Simulation summary

formula & symmetry & system & method & remark & result & experimental value \\
\hline
Nb3Au & Pm-3n & - & WC & - & density of states within about 0.2 eV of the Fermi level 1.474 states/eV per atom & - \\
BiSb3S2Te4 & R3m & - & rVV10 & - & volume 31.2 Å³ per atom & - \\
Cd4SSe2Te & R3m & - & BEEF-vdW & - & formation energy -0.57 eV per atom & - \\
Mo2Rh3Ag3 & Amm2 & - & DFT-PBEsol & - & lowest optical phonon at the zone centre (negative if imaginary) 63.41 cm⁻¹; electron-phonon coupling constant λ 0.555; electrons' mean free path at 300 K 2.552 nm & - \\
KLi2Bi & Pmmn & - & DFT (r2SCAN) & - & mean electron effective mass 0.16 electron masses & - \\
PbGaAlS4 & P4/nbm & - & CAM-B3LYP & - & bulk modulus 40 GPa & - \\
MgSe (magnesium selenide) & P4_2/mnm & - & r2SCAN+D3(BJ) & doubtful: the cell's symmetry or starting geometry may have kept it from a lower structure & mean electronic relative permittivity 4.081 & MgSe (rock-salt, Fm-3m): electronic permittivity = 5.95 \\
In4Al4NAs7 & R3m & - & DFT-PBEsol & - & formation energy -0.25 eV per atom & - \\
Ba4GeS5 & I4 & at 2 GPa & DFT (LDA) & - & calculated smallest direct gap 1.795 eV & - \\
SrGa2 (strontium digallide) & I4_1/amd & - & DFT (r2SCAN) & - & calculated band gap 0.00 eV & - \\
Fr2AsIBr4 & I4mm & - & DFT (r2SCAN) & without LO-TO splitting & highest zone-center phonon frequency 229 cm⁻¹ & - \\
MgGdCu2 & Fm-3m & - & hybrid DFT (HSE06) & without LO-TO splitting & highest zone-center phonon frequency 212 cm⁻¹ & - \\
Mo6RhNi & Pm-3 & - & DFT-PBEsol & - & Poisson's ratio (Hill average) 0.334; longitudinal speed of sound in a polycrystal 6.278 km/s; transverse speed of sound in a polycrystal 3.132 km/s; elastic Debye temperature 428.6 K & - \\
Na5PS & P4/mmm & - & SOGGA & - & mean electron effective mass 0.13 electron masses & - \\
RuGa2 & Fddd & at 1.5 GPa & PET-OMat-S (machine-learned potential) & - & volume 14.3 Å³ per atom & - \\
RbTlCuAuI4 & C2 & - & r2SCAN0 & - & calculated band gap 4.57 eV & - \\
Sc3In3Sn2GeAl3 & P-1 & - & hybrid DFT (HSE06) & - & volume 20.7 Å³ per atom & - \\
Mg2Y6Ga3Si & I4mm & -2.4% biaxial strain in the (001) plane & hybrid DFT (HSE06) & - & calculated band gap 0.00 eV & - \\
GaB4As4Sb & Imm2 & - & DFT-PBEsol & - & elastic Debye temperature 519.6 K & - \\
TlAuI2 & C2/m & - & DFT (LDA) & - & hole mass (harmonic mean over directions) 0.614 m_e & - \\
ordered CdI1.5Cl1.5 & C2 & - & DFT-PBEsol & - & calculated band gap 2.19 eV & - \\
NaSbSe2 & R-3m & -0.75% biaxial strain in the (11-20) plane & PBEsol+D3(BJ) & - & energy relative to the unstrained cell 0.787 meV/atom; mean in-plane stress, positive in tension -0.691 GPa & - \\
CuAl3P2Se2 & P-4m2 & - & DFT (r2SCAN) & - & density 3.591 g/cm³; mean distance to the nearest neighbour 2.384 Å; lattice constant a 3.891 Å; lattice constant c 11.13 Å; mean distance from the Al site to its 4 nearest neighbours 2.388 Å & - \\
BiSb3STe5 & Pm & - & rVV10 & - & bulk modulus 31 GPa & - \\
Ca2LaTaO6 & C2/m & - & DFT-PBEsol & - & mean electron effective mass 0.78 electron masses & - \\
Mg4CdO5 & C2/m & - & DFT (r2SCAN) & - & formation energy -2.62 eV per atom & - \\
Co3Ag2Cu3 & P3m1 & - & PET-OMat-S (machine-learned potential) & - & formation energy 0.19 eV per atom & - \\
Mg2InNbO6 & R3 & - & r2SCAN-L & - & hole mass (harmonic mean over directions) 1.942 m_e & - \\
NaCrTiS4 & Cm & - & DFT-PBEsol & - & largest spin moment on one atom 2.558 μB & - \\
Hg2Mg2Se3Te & P-4m2 & -0.8% biaxial strain in the (100) plane & DFT (r2SCAN) & without LO-TO splitting & highest zone-center phonon frequency 293 cm⁻¹ & - \\
monoclinic cobalt diarsenide & - & +1% uniaxial strain along [010], other dimensions held & hybrid DFT (HSE06) & - & calculated smallest direct gap 0.376 eV & unstrained CoAs2 (P21/c): band gap = 0.35 eV (thermal gap, approximate) \\
ClF3 (chlorine trifluoride) & Cmc2_1 & - & rVV10 & without LO-TO splitting & highest zone-center phonon frequency 663 cm⁻¹ & - \\